## Pu2RuOsB8 in Amm2
PET-OMat-S (machine-learned potential) results
remark: not the ground state
volume: 10.2 Å³ per atom

## HfTi2Ge2 in P4/mbm
r2SCAN meta-GGA results
volume: 16.9 Å³ per atom

## In5GaAs4Sb2 in Pmm2
r2SCAN meta-GGA results
cell parameter a: 4.370 Å
lattice constant b: 4.381 Å
lattice constant c: 18.59 Å

## La4RhIn in C2/c
r2SCAN meta-GGA results
N(E) within ~0.4 eV of EF: 0.951 states/eV per atom

## Zr3Pt3ZnAl2 in Amm2
r2SCAN meta-GGA results
E_f: -1.07 eV/atom

## SrLaAuSTe2 in Cmcm, substitutional sodium impurity at the strontium site, 1 in every 6 substituted
DFT (PBEsol) results
calculated widest band gap in the vicinity of the Fermi level: 0.653 eV
calculated E_LUMO − E_HOMO: 0.000 eV

## Pd2TeSe6 in P-31m, (0001) slab, 4.8 Å thick film
r2SCAN meta-GGA results
calculated band gap: 0.46 eV

## WCrFeAl in F-43m, (110) slab, 8.3 Å thick film
PBEsol+DMFT results
calculated band gap: 0.00 eV

## Ba2PdO3 in Immm
DFT (PBEsol) results
E_f: -2.03 eV/atom

## GaAl4P4As in Imm2, (100) slab, 5.8 Å thick film
N12-SX results
calculated band gap: 0.90 eV

## Au3GeSb in P-1, (010) slab, 12.4 Å thick film
HSE06 hybrid DFT results
work function φ: 4.70 eV

## TaW7 in P-4m2, neutral tungsten monovacancy (site 3 of 3), W-rich environment, 32 atoms per supercell
r2SCAN meta-GGA results
E_form: 4.25 eV

## Pb3O4 in Pbam, substitutional lutetium impurity at the lead site (site 2 of 2), 1 in every 12 substituted
PET-MAD-S 1.6 (machine-learned potential) results
substitutional energy: -5.04 eV

## Sr3MgAl8 in R3m, neutral Sr-on-Mg antisite, 48-atom cell
HISS results
N(E) within ~0.4 eV of EF: 0.442 states/eV per atom

## InCuHfSeS2 in P2_1/m
HSE06 hybrid DFT results
remark: doubtful: it includes the strain energy of another functional's geometry
ΔH_mix relative to InCuHfSe3 (P21/m) and InCuHfS3 (P21/m): 12.73 meV/atom

## Y2NiF8 in C2/m
HSEsol results
magnetization M: 0.18 μ_B/atom

## VTaCSe2 in P3m1, sheet, 2 layers
r2SCAN+D3(BJ) results
energy of cleavage: 0.56 J/m²

## K2Al2Se3S in P1
PET-OMat-S (machine-learned potential) results
bulk modulus K: 14 GPa

## VW2B2 in P4/mbm, substitutional carbon impurity at the boron site, 1 in every 12 substituted
MACE-MPA-0 (machine-learned potential) results
substitutional energy: 1.68 eV

## Hf4In2BN in P-3m1
PET-MAD-S 1.6 (machine-learned potential) results
volume: 17.7 Å³ per atom

## Cd2HgSSe2 in P3m1, substitutional arsenic impurity at the selenium site (next to 1 Cd and 3 Hg), 1 in every 8 substituted
r2SCAN+D3(BJ)-ATM results
remark: doubtful: the moment doesn't fit the electron count, so bands are partly filled on this k-mesh
net spin magnetisation per cell: 0.555 μ_B
maximum site-projected spin moment: 0.135 μ_B

## YPd2Si2 in I4/mmm, (100) slab, 10.2 Å thick film
HSE06 hybrid DFT results
N(E) within ~0.2 eV of EF: 0.466 states/eV per atom

## KPO2F2 in Pnma, substitutional silicon impurity at the phosphorus site, 1 in every 4 substituted
DFT (PBEsol) results
calculated widest band gap in the vicinity of the Fermi level: 4.544 eV
calculated E_LUMO − E_HOMO: 0.521 eV

## B2 RuAl in Pm-3m, substitutional bismuth impurity at the aluminum site, 1 in every 16 substituted
HSEsol results
N(E) within ~0.4 eV of EF: 0.546 states/eV per atom